First-principles data

BaCaNi<sub>4</sub>Ge<sub>2</sub> in No. 187, Pt dopant on a Ni site (6-fold site), substituted fraction x = 1/16 by HSE06 hybrid DFT => mean density of states in a window of roughly ±0.4 eV centred on E<sub>F</sub> 0.436 states/eV per atom
MgAgPdZn in Pmmm by SG4 => mean density of states in a window of roughly ±0.4 eV centred on E<sub>F</sub> 0.350 states/eV per atom
Ta<sub>4</sub>VMoC<sub>4</sub> in No. 2, Sc dopant on a Ta site (site 2 of 2), substituted fraction x = 1/12 by r2SCAN meta-GGA => mean density of states in a window of roughly ±0.4 eV centred on E<sub>F</sub> 0.483 states/eV per atom
1T-ZrTe2 in P-3m1, Pb substituting for Zr, 1 in 9 by vdW-DF3-opt1 => mean density of states in a window of roughly ±0.4 eV centred on E<sub>F</sub> 0.396 states/eV per atom
BaAgBi in No. 187 by DFT (PBEsol) => mean density of states in a window of roughly ±0.4 eV centred on E<sub>F</sub> 0.270 states/eV per atom
Mg<sub>2</sub>RuPt<sub>9</sub> in No. 123, neutral Mg-site vacancy, 24-site supercell by DFT (PBEsol) => mean density of states in a window of roughly ±0.4 eV centred on E<sub>F</sub> 1.018 states/eV per atom
orthorhombic copper germanium selenide in No. 44, Si dopant on a Se site (next to 2 Cu and 2 Ge), substituted fraction x = 1/15 by r2SCAN+rVV10 => mean density of states in a window of roughly ±0.4 eV centred on E<sub>F</sub> 0.255 states/eV per atom
Ti2CuSn in P4/mmm, Pd substituting for Cu, 1 in 8 by r2SCAN+SOC => mean density of states in a window of roughly ±0.4 eV centred on E<sub>F</sub> 0.976 states/eV per atom
ordered Hf<sub>0.25</sub>Zr<sub>0.75</sub>P in No. 221, neutral P antisite on the Hf site, 32-site supercell by r2SCAN+SOC => mean density of states in a window of roughly ±0.4 eV centred on E<sub>F</sub> 0.446 states/eV per atom
Ti<sub>3</sub>VN<sub>4</sub> in No. 65, Mo dopant on a vanadium site, substituted fraction x = 1/4 by HSE06 hybrid DFT => mean density of states in a window of roughly ±0.4 eV centred on E<sub>F</sub> 0.321 states/eV per atom
Cd<sub>6</sub>SSe<sub>5</sub> in No. 65 by MS0 => mean density of states in a window of roughly ±0.4 eV centred on E<sub>F</sub> 0.278 states/eV per atom
Ge13C in I-4m2, neutral Ge vacancy (site 6 of 7), 28-atom cell by rev-vdW-DF2 => mean density of states in a window of roughly ±0.4 eV centred on E<sub>F</sub> 0.218 states/eV per atom
Ti<sub>3</sub>Nb<sub>2</sub>W<sub>2</sub>N<sub>7</sub> in No. 156, Ta dopant on a Nb site (site 1 of 2), 16.7% Ta doping by r2SCAN meta-GGA => mean density of states in a window of roughly ±0.4 eV centred on E<sub>F</sub> 0.353 states/eV per atom
Ru2RhCo2Al5 in P1, Ni substituting for Co (14-fold site), 1 in 6 by vdW-DF3-opt1 => mean density of states in a window of roughly ±0.4 eV centred on E<sub>F</sub> 0.441 states/eV per atom
WCoGe in P31m, Sb substituting for Ge (9-fold site), 1 in 9 by HSE06 hybrid DFT (remark: doubtful: the cell isn't fully relaxed) => mean density of states in a window of roughly ±0.4 eV centred on E<sub>F</sub> 0.442 states/eV per atom, degree of spin polarisation around E<sub>F</sub> -23.20 %, total spin moment per cell 13.48 Bohr magnetons, largest local spin magnetic moment μ<sub>spin</sub> 1.649 Bohr magnetons
ScIn<sub>2</sub>S<sub>4</sub> in No. 74, neutral S-site vacancy (next to 2 In and 2 Sc), 28-site supercell by r2SCAN+SOC => mean density of states in a window of roughly ±0.4 eV centred on E<sub>F</sub> 0.307 states/eV per atom
Rh5NiIn6 in P2/m, neutral Ni-on-In antisite (next to 6 In, 2 Ni and 6 Rh), 24-atom cell by optB88-vdW => mean density of states in a window of roughly ±0.4 eV centred on E<sub>F</sub> 0.534 states/eV per atom
titanium(III) sulfide (Ti<sub>2</sub>S<sub>3</sub>) in No. 163 by DFT (PBEsol) => mean density of states in a window of roughly ±0.4 eV centred on E<sub>F</sub> 0.598 states/eV per atom
ScPdZn4 in F-43m, neutral Pd vacancy, 24-atom cell by SG4 => mean density of states in a window of roughly ±0.4 eV centred on E<sub>F</sub> 0.556 states/eV per atom
Y<sub>5</sub>Rh<sub>2</sub>Au in No. 69 by r2SCAN meta-GGA => mean density of states in a window of roughly ±0.4 eV centred on E<sub>F</sub> 0.814 states/eV per atom
LaPdBi<sub>2</sub> in No. 12, neutral La self-interstitial, 32-site supercell by DFT (PBEsol) => mean density of states in a window of roughly ±0.4 eV centred on E<sub>F</sub> 0.504 states/eV per atom
Mg2CdSc3Ta3 in Fmm2 by DFT-LDA (remark: doubtful: the average over energy may be far from the value at the Fermi level itself, and can even change the other way) => mean density of states in a window of roughly ±0.4 eV centred on E<sub>F</sub> 0.701 states/eV per atom
TiRhCu2 in P4/mmm, neutral Rh-on-Ti antisite, 32-atom cell by r2SCAN meta-GGA => mean density of states in a window of roughly ±0.4 eV centred on E<sub>F</sub> 0.793 states/eV per atom
Mg<sub>3</sub>Pd<sub>4</sub>In<sub>2</sub> in No. 164, neutral In-site vacancy, 36-site supercell by r2SCAN+rVV10 => mean density of states in a window of roughly ±0.4 eV centred on E<sub>F</sub> 0.342 states/eV per atom
HfRhCuZn in No. 216, Nb dopant on a Hf site, substituted fraction x = 1/8 by HSE06 hybrid DFT => mean density of states in a window of roughly ±0.4 eV centred on E<sub>F</sub> 0.533 states/eV per atom
PtV<sub>2</sub>Te<sub>6</sub>, neutral Pt antisite on the vanadium site in a sheet, 27-site supercell by DFT (PBEsol) => mean density of states in a window of roughly ±0.4 eV centred on E<sub>F</sub> 0.536 states/eV per atom, largest local spin magnetic moment μ<sub>spin</sub> 0.000 Bohr magnetons
2H-niobium disulfide by HSE06+D3(BJ) (remark: doubtful: the cells may differ in a second way, such as a distortion that only some of them made, so their differences needn't come from the stated change) => mean density of states in a window of roughly ±0.4 eV centred on E<sub>F</sub> 0.613 states/eV per atom
TaMoN in No. 129, Sc dopant on a Ta site, substituted fraction x = 1/8 by r2SCAN+SOC => mean density of states in a window of roughly ±0.4 eV centred on E<sub>F</sub> 0.251 states/eV per atom
cubic BaFeO3 in Pm-3m, Se substituting for O, 8.33% Se by HSE06 hybrid DFT => mean density of states in a window of roughly ±0.4 eV centred on E<sub>F</sub> 0.114 states/eV per atom, degree of spin polarisation around E<sub>F</sub> -30.22 %, total spin moment per cell 17 Bohr magnetons, largest local spin magnetic moment μ<sub>spin</sub> 3.769 Bohr magnetons
SnPtS<sub>2</sub>Te<sub>2</sub> in No. 156, As dopant on a S site (site 1 of 2), substituted fraction x = 1/8 by DFT-LDA => mean density of states in a window of roughly ±0.4 eV centred on E<sub>F</sub> 0.276 states/eV per atom
TaNb<sub>2</sub>Mo<sub>3</sub>Co<sub>15</sub>Pt<sub>3</sub> in No. 1 by DFT (PBEsol) => mean density of states in a window of roughly ±0.4 eV centred on E<sub>F</sub> 0.843 states/eV per atom, degree of spin polarisation around E<sub>F</sub> -9.03 %, largest local spin magnetic moment μ<sub>spin</sub> 0.531 Bohr magnetons, TaMoCo<sub>5</sub>Pt–NbMoCo<sub>5</sub>Pt mixing energy (P1 endmembers as reference) -0.256 meV/atom
V<sub>3</sub>SnO<sub>8</sub> in No. 3, Bi dopant on a vanadium site (site 2 of 3), substituted fraction x = 1/6 by DFT (PBEsol) => mean density of states in a window of roughly ±0.4 eV centred on E<sub>F</sub> 0.394 states/eV per atom, degree of spin polarisation around E<sub>F</sub> 72.71 %, total spin moment per cell 3.999 Bohr magnetons, largest local spin magnetic moment μ<sub>spin</sub> 1.149 Bohr magnetons